Calculated properties

Y5Ge3 (P63/mcm), Cr substituting for Ge, 1 in 12; HSE12s; density of states within about 0.4 eV of the Fermi level 0.503 states/eV per atom; spin polarisation near the Fermi level -7.28 %; largest spin moment on one atom 4.414 μB
ordered Mg0.2Cd0.8S0.6Te0.2Se0.2 (Pm, monoclinic); GLLB-SC; mean electron mass 0.17 m_e
YbAg2Si2 (I4/mmm); SCAN; density of states within about 0.4 eV of the Fermi level 0.281 states/eV per atom
ZnPdTi4 (P4/mmm, tetragonal); PBEsol; bulk modulus 137 GPa
Sr8In2P (P-1), neutral Sr vacancy (7-fold site), 33-atom cell; PBEsol; density of states within about 0.4 eV of the Fermi level 0.930 states/eV per atom
InZr2 (C2/m, monoclinic), (001) facet, 6.9 Å film; PBEsol; surface energy 1.51 J/m2
Mn4WNb5 (P4/mmm, tetragonal), (101) facet, 6.0 Å film; PBEsol (remark: doubtful: the cells may be in different spin or electronic states, so their differences needn't come from the stated change); surface energy 3.33 J/m2
WMoSTe3 (P3m1), neutral S-on-Te antisite (site 6 of 6), 48-atom cell; r2SCAN; calculated gap between filled and empty levels 0.000 eV